Calculated properties

O3-type NaCoO2, +1.6% uniaxial strain parallel to [1-100] by PET-OMAD-S+D3(BJ) (machine-learned potential) => E_strained − E_unstrained 1.987 meV/atom, tension-positive uniaxial stress 4.555 GPa
CaIn2 intermetallic (space group P63/mmc, No. 194), +1% isotropic strain within the (10-10) plane by PET-OMat-S (machine-learned potential) => E_strained − E_unstrained 1.194 meV/atom, average in-plane stress (σxx + σyy)/2 (tensile > 0) 0.677 GPa
CoNiGeSi (space group Pm), +4.5% shear strain between [001] and [010] by PET-OMat-S (machine-learned potential) => E_strained − E_unstrained 6.957 meV/atom, shear stress 3.927 GPa
LaY5Al2O12 (space group Cm), +1.12% shear strain between [001] and [010] by PBEsol => E_strained − E_unstrained 0.292 meV/atom, shear stress 0.627 GPa
ordered In0.25Ga0.5Al0.25Sb (space group R3m, No. 160), -1% isotropic strain within the (11-20) plane by PBE+D3 => E_strained − E_unstrained 1.880 meV/atom, average in-plane stress (σxx + σyy)/2 (tensile > 0) -0.988 GPa
SrSi6N8 (space group Imm2, No. 44), -4.5% uniaxial strain parallel to [001] by PBEsol => E_strained − E_unstrained 24.55 meV/atom, tension-positive uniaxial stress -14.41 GPa
titanium tin selenide TiSnSe4, atomically thin sheet, biaxial in-plane strain ε = -1.5% by PET-OMAD-S (machine-learned potential) => E_strained − E_unstrained 3.982 meV/atom, avg. in-plane σ2D (tension > 0) -1.120 N/m
ordered Ta0.75Nb0.25Ru (space group I4/mmm, No. 139), +3.6% uniaxial strain parallel to [001] by MACE-MPA-0 (machine-learned potential) => E_strained − E_unstrained 19.83 meV/atom, tension-positive uniaxial stress 10.64 GPa
InGaNSb (space group P3m1), +2% biaxial strain in the (0001) plane by MACE-MPA-0 (machine-learned potential) => E_strained − E_unstrained 4.872 meV/atom, average in-plane stress (σxx + σyy)/2 (tensile > 0) 1.732 GPa
strontium cerium oxide SrCeO3 (space group P3m1, No. 156), +0.8% isotropic strain within the (0001) plane by CHGNet 0.3.0 (machine-learned potential) => E_strained − E_unstrained 1.248 meV/atom, average in-plane stress (σxx + σyy)/2 (tensile > 0) 1.571 GPa
Cs2LiIrC6N6 (space group Fm-3m, No. 225), +2.4% isotropic strain within the (001) plane by MACE-MPA-0 (machine-learned potential) => E_strained − E_unstrained 4.248 meV/atom, average in-plane stress (σxx + σyy)/2 (tensile > 0) 1.210 GPa
indium gallium aluminum nitride In3Ga2AlN6 (space group P3m1, No. 156), -1.5% uniaxial strain parallel to [11-20] by PBEsol => E_strained − E_unstrained 1.931 meV/atom, tension-positive uniaxial stress -3.030 GPa